{"formula": "TlK2RbI4", "sg": "#10", "xc": "PBEsol", "remark": "without LO-TO splitting", "highest zone-center phonon frequency [cm⁻¹]": 116}
{"formula": "Mo2PtSnS8", "sg": "#187", "xc": "r²SCAN+D3(BJ)", "remark": "without LO-TO splitting", "highest zone-center phonon frequency [cm⁻¹]": 443}
{"formula": "CdMgSi2P4", "sg": "#82", "case": "under biaxial strain of -1.2% in the (001) plane", "xc": "PBEsol", "remark": "without LO-TO splitting", "highest zone-center phonon frequency [cm⁻¹]": 480}
{"formula": "Y2CdSiO6", "sg": "#148", "case": "lattice parameters set to CdLa2SiO6 values", "xc": "HSE06", "remark": "without LO-TO splitting", "highest zone-center phonon frequency [cm⁻¹]": 695}
{"formula": "VSnAsO6", "sg": "#149", "xc": "r2SCAN", "remark": "not the ground state; without LO-TO splitting", "highest zone-center phonon frequency [cm⁻¹]": 704}
{"formula": "Zn5S3Te2", "sg": "#5", "case": "-3% [010] uniaxial strain", "xc": "r2SCAN", "remark": "without LO-TO splitting", "highest zone-center phonon frequency [cm⁻¹]": 311}
{"formula": "ZnMoNbTi", "sg": "#99", "case": "-2% [001] uniaxial strain", "xc": "PET-OMat-S (machine-learned potential)", "remark": "without LO-TO splitting", "highest zone-center phonon frequency [cm⁻¹]": 266}
{"formula": "ditungsten nitride", "sg": "#194", "case": "under biaxial strain of +1.5% in the (10-10) plane", "xc": "PBEsol", "remark": "without LO-TO splitting", "highest zone-center phonon frequency [cm⁻¹]": 553}